DFT results

[HSE06] chalcopyrite silver aluminum selenide, at 2 GPa: theoretical band gap E_g = 2.41 eV; vs observed: AgAlSe2 (chalcopyrite, I-42d) at ambient pressure: band gap = 2.55 eV
[LDA] KLi2P (Fm-3m): theoretical band gap E_g = 1.95 eV
[r2SCAN] LaCO (C2/m, No. 12): volume per atom = 17.3 Å^3/atom
[PBEsol] TaFeCoSi (F-43m, No. 216): average DOS within approximately ±0.2 eV of the Fermi level = 0.273 states/eV per atom, average v_F = 2.580 10⁵ m/s, spin polarisation of the electronic states near the Fermi level = 87.04 %, G_H = 84.85 GPa, Young's modulus E in the Hill approximation = 228.9 GPa, elastic stiffness c11 = 332.4 GPa
[PBEsol+D3(BJ)] cadmium germanium nitride (CdGeN2) (I-42d, No. 122), +1.6% biaxial strain in the (001) plane: theoretical band gap E_g = 0.76 eV
[rSCAN] Ba4PtP (P2/m, No. 10) (remark: doubtful: it includes the strain energy of another functional's geometry): heat of formation = -0.84 eV atom⁻¹
[GW (G₀W₀@r2SCAN)] InGa3As4 (Pm, No. 6): theoretical band gap E_g = 0.85 eV; vs observed: In0.25Ga0.75As (alloy, F-43m): band gap = 1.18 eV (film, strained on GaAs, optical measurement)
[LDA+U] Sr2ZrTiO6 (C2/m, No. 12), -0.8% biaxial strain in the (001) plane: theoretical minimum direct band gap = 2.890 eV
[r2SCAN] ZnMnP (P4/nmm): net magnetization = 0.79 Bohr magnetons per atom
[HSE06] Ga2PBi (I-42d): heat of formation = -0.22 eV atom⁻¹
[HSE06+D3(BJ)] BiSbSe3 (Pmn21, No. 31): theoretical band gap E_g = 1.26 eV
[r2SCAN] NiAu2Zn (Pmmm, No. 47): theoretical band gap E_g = 0.00 eV
[r2SCAN] Cd6SSeTe4 (P3m1): CBM effective mass = 0.11 m₀
[r2SCAN] Li2RaSiS4 (I-42m, No. 121): volume per atom = 23.0 Å^3/atom
[HSE06] Zr3Ti5N4 (Imm2, No. 44): heat of formation = -1.35 eV atom⁻¹
[PBEsol] CsRb2Na3Bi2 (R-3m, No. 166): heat of formation = -0.34 eV atom⁻¹
[HSEsol] antifluorite magnesium germanide (Fm-3m, No. 225): theoretical minimum direct band gap = 1.752 eV; vs observed: smallest direct gap = 1.6 eV (fluorite, Γ15 to Γ1 transition, from optical spectra)
[r2SCAN] SrAg3Al2 (P6/mmm, No. 191) (remark: doubtful): average DOS within approximately ±0.4 eV of the Fermi level = 0.411 states/eV per atom
[r2SCAN] Hf2ZrGeO8 (I-4, No. 82): heat of formation = -3.29 eV atom⁻¹
[PBEsol] Ni2CuAl (P4/mmm, No. 123): electron-phonon resistivity at 300 K = 8.7 uOhm cm
[PET-OMat-S (machine-learned potential)] YZrAg4 (Cmmm, No. 65): volume per atom = 20.4 Å^3/atom
[r2SCAN] SrV2PdO8 (P-3, No. 147): unit cell dimension a = 5.131 angstrom, cell length c = 7.038 angstrom, density ρ = 4.386 g cm⁻³, average distance from each atom to its closest neighbor = 1.809 angstrom
[PET-OMat-S (machine-learned potential)] InB3P2Sb2 (P3m1, No. 156): bulk modulus = 89 GPa
[PET-OMAD-S (machine-learned potential)] SrBrCl (F-43m, No. 216): S-wave velocity of the polycrystalline material = 1.653 km/s, Debye temperature derived from elastic moduli = 178.4 K